Calculated properties

- IrCo3Ge6Te2 (P1): DFT-r2SCAN V/N 17.8 Å^3/atom
- Nb4AlLaSr3SiO14 (P21): SCAN magnetic moment per atom 0.00 μB per atom
- AlGa3Sr4Li4N8 (P-1): DFT-r2SCAN V/N 13.0 Å^3/atom
- Nb4Cu2O11 (C2/c): DFT-r2SCAN formation enthalpy -2.43 eV per atom
- yttrium metaborate (P-1): r2SCAN+rVV10 formation enthalpy -2.98 eV per atom
- AlFeN (P4/nmm), (001)-oriented surface: DFT-r2SCAN E_surf 1.33 J m⁻²
- MoW2Sc (F-43m): DFT-r2SCAN V/N 16.5 Å^3/atom
- CsPdGa2 (R-3m): r2SCAN+rVV10 density 5.73 g/cm³, formation energy with respect to competing phases 77 meV atom⁻¹, E_coh 3.18 eV per atom, N(EF) 0.32 per eV per atom
- Cs2SiI6 (Fm-3m): DFT-r2SCAN V/N 43.3 Å^3/atom
- CoGaB (Cmcm): DFT-r2SCAN V/N 10.5 Å^3/atom
- zinc-blende GeSi: r2SCAN+rVV10 V/N 21.2 Å^3/atom
- Si2AsH4 (Fddd): DD-RSH-CAM with spin-orbit coupling computed electronic band gap 7.18 eV